Crystal	Symmetry	Theory	Remark	Result	lab value
Sc$_{3}$In$_{2}$AlN$_{6}$	#156	PET-MAD-S 1.6 (machine-learned potential)	-	modulus of rigidity (Hill average) 52.86 GPa; isotropic Young's modulus in the Voigt–Reuss–Hill (VRH) scheme 141.4 GPa; elastic constant C$_{11}$ 226.6 GPa; elastic constant C$_{12}$ 113.2 GPa; elastic constant C$_{13}$ 114.5 GPa; elastic constant C$_{33}$ 178.2 GPa	-
fcc Fe	#225	MACE-MPA-0 (machine-learned potential)	not the ground state	modulus of rigidity (Hill average) 75.58 GPa; isotropic Young's modulus in the Voigt–Reuss–Hill (VRH) scheme 162.2 GPa; elastic constant C$_{11}$ 113.7 GPa; elastic constant C$_{12}$ 38.24 GPa; elastic constant C$_{44}$ 120.0 GPa	Young's modulus 120 GPa (austenite (fcc), 1185 K, dynamic technique), C11 154 GPa (fcc, 1428 K), C12 122 GPa (fcc, 1428 K), C44 77 GPa (γ (fcc), single crystal, 1428 K, adiabatic, approximate); Fe (α, Im-3m): shear modulus 82 GPa (293 K)